{"formula": "single Cu adatom at a close-packed Cu(100) step with Ti occupying half of the edge sites in alternation", "xc": "transition-state theory on PBEsol", "remark": "the same calculation in r2SCAN+rVV10 missed its lab check on barriers; the added element's arrangement is assumed", "terrace diffusion hop rate per path at 25 °C [s⁻¹]": 16, "terrace diffusion hop rate per path at 100 °C [s⁻¹]": 3100, "terrace diffusion hop rate per path at 250 °C [s⁻¹]": 1.2e+06, "terrace diffusion hop rate per path at 400 °C [s⁻¹]": 3.4e+07}
{"formula": "a single Ir adatom at a close-packed step of fcc Co(100)", "xc": "transition-state theory on r²SCAN+rVV10 with RPBE's prefactor", "remark": "this method missed its lab check on barriers; the adatom is metastable, as it's lower once it enters or rearranges the surface", "terrace diffusion hop rate per path at 25 °C [s⁻¹]": 1.6e-06, "terrace diffusion hop rate per path at 100 °C [s⁻¹]": 0.0070, "terrace diffusion hop rate per path at 250 °C [s⁻¹]": 100, "terrace diffusion hop rate per path at 400 °C [s⁻¹]": 20000}
{"formula": "a single Co adatom at an A step (with a square microfacet) of Ni(111)", "xc": "transition-state theory on RPBE", "remark": "the same calculation in r2SCAN+rVV10 missed its lab check on barriers; only a scale, as the barrier is under 3 kT", "terrace diffusion hop rate per path at 100 °C [s⁻¹]": 1.3e+11, "terrace diffusion hop rate per path at 250 °C [s⁻¹]": 3e+11, "terrace diffusion hop rate per path at 400 °C [s⁻¹]": 4.7e+11}
{"formula": "lone Al adatom at an A-type step edge on the Al(111) surface", "xc": "transition-state theory on PBEsol with r²SCAN+rVV10's prefactor", "remark": "the same calculation in r2SCAN+rVV10 missed its lab check on barriers; only a scale, as the barrier is under 3 kT", "terrace diffusion hop rate per path at 25 °C [s⁻¹]": 9.7e+11, "terrace diffusion hop rate per path at 100 °C [s⁻¹]": 1.2e+12, "terrace diffusion hop rate per path at 250 °C [s⁻¹]": 1.5e+12, "terrace diffusion hop rate per path at 400 °C [s⁻¹]": 1.6e+12}
{"formula": "isolated Rh adatom at an Ge-alloyed A-type step edge on Rh(111) (Ge in alternate edge sites)", "xc": "transition-state theory on r²SCAN+rVV10 with PBEsol's prefactor", "remark": "this method missed its lab check on barriers; the adatom is metastable, as it's lower once it enters or rearranges the surface; the slab's magnetism may be an artefact; the added element's arrangement is assumed", "terrace diffusion hop rate per path at 25 °C [s⁻¹]": 3.4e+10, "terrace diffusion hop rate per path at 100 °C [s⁻¹]": 7.5e+10}
{"formula": "a single Ru adatom at a B step (with a triangular microfacet), with Sn in every third site of its edge, of Ru(0001)", "xc": "transition-state theory on RPBE with PBEsol's prefactor", "remark": "the same calculation in r2SCAN+rVV10 missed its lab check on barriers; functionals disagree on its spin; the added element's arrangement is assumed", "terrace diffusion hop rate per path at 25 °C [s⁻¹]": 0.19, "terrace diffusion hop rate per path at 100 °C [s⁻¹]": 89, "terrace diffusion hop rate per path at 250 °C [s⁻¹]": 98000, "terrace diffusion hop rate per path at 400 °C [s⁻¹]": 4.8e+06}
{"formula": "isolated Ir adatom at an Ni-alloyed A-type step edge on Ir(111) (Ni in alternate edge sites)", "xc": "transition-state theory on r²SCAN+rVV10 with PBEsol's prefactor", "remark": "this method missed its lab check on barriers; the adatom is metastable, as it's lower once it enters or rearranges the surface; the slab's magnetism may be an artefact; the added element's arrangement is assumed", "terrace diffusion hop rate per path at 25 °C [s⁻¹]": 33000, "terrace diffusion hop rate per path at 100 °C [s⁻¹]": 1.3e+06, "terrace diffusion hop rate per path at 250 °C [s⁻¹]": 8.9e+07, "terrace diffusion hop rate per path at 400 °C [s⁻¹]": 9.2e+08}
{"formula": "single Mo adatom at a close-packed Mo(110) step with In occupying half of the edge sites in alternation", "xc": "transition-state theory on r²SCAN+rVV10", "remark": "this method missed its lab check on barriers; the adatom is metastable, as it's lower once it enters or rearranges the surface; the slab's magnetism may be an artefact; the added element's arrangement is assumed", "terrace diffusion hop rate per path at 25 °C [s⁻¹]": 320, "terrace diffusion hop rate per path at 100 °C [s⁻¹]": 29000, "terrace diffusion hop rate per path at 250 °C [s⁻¹]": 5e+06, "terrace diffusion hop rate per path at 400 °C [s⁻¹]": 8.7e+07}